1. Y3NiPd [Pnnm]: DFT-r2SCAN (remark: the magnetic order is undecided) highest magnetic moment on any atom 0.05 μB, saturation magnetisation μ_0M_s 0.03 T, abs(P(E_F)) 13 %, energy by which FM order is favored over the best competing order 3 meV per magnetic atom
2. V3Mn5Si16 [I4/mmm]: DFT-r2SCAN highest magnetic moment on any atom 1.30 μB, saturation magnetisation μ_0M_s 0.00 T, abs(P(E_F)) 0.00 %, energy by which FM order is favored over the best competing order -26 meV per magnetic atom
3. MnCu3 [#221]: DFT-r2SCAN highest magnetic moment on any atom 3.94 μB, saturation magnetisation μ_0M_s 0.00 T, abs(P(E_F)) 0.00 %, energy by which FM order is favored over the best competing order -58 meV per magnetic atom
4. Al2TeS4 [#124]: DFT-r2SCAN (remark: the magnetic order is undecided) highest magnetic moment on any atom 0.26 μB, saturation magnetisation μ_0M_s 0.05 T, abs(P(E_F)) 85 %